Calculated properties

Compound  Functional  Remark  Calculated insulator gap [eV]
amorphous Ti0.8Ga0.2O1.9 on InGaAs2  dielectric-dependent PBE0  a learned potential made the glass; this method failed its lab check  4.833
a-Ge0.5Hf0.5O1.45N0.36 on GaN  dielectric-dependent PBE0  a learned potential made the glass  5.040
a-Ti0.9B0.1O1.19N0.51 on 4H-SiC  dielectric-dependent PBE0  a learned potential made the glass  3.294
a-Nb2O5 on Ge  dielectric-dependent PBE0  a learned potential made the glass; this method failed its lab check  5.268
amorphous Nb0.8Ta0.2O2.14N0.24 on Si  dielectric-dependent PBE0  a learned potential made the glass; this method failed its lab check  4.422
amorphous Hf0.7Ga0.3O1.13N0.48 on GaN  dielectric-dependent PBE0  a learned potential made the glass  4.529
a-Si0.8Sr0.2O1.8 on GaN  dielectric-dependent PBE0  a learned potential made the glass  8.194
amorphous Si0.9Ta0.1O1.49N0.37 on GaN  dielectric-dependent PBE0  a learned potential made the glass  7.043
amorphous Nb2Si2O9 on 4H-SiC  dielectric-dependent PBE0  a learned potential made the glass  6.694
a-Hf0.9Ca0.1O1.9 on InAlAs2  dielectric-dependent PBE0  a learned potential made the glass; this method failed its lab check  6.235
amorphous Si0.7Ta0.3O1.31N0.56 on GaN  dielectric-dependent PBE0  a learned potential made the glass  5.560
amorphous BeSiO3 on GaN  dielectric-dependent PBE0  a learned potential made the glass  8.983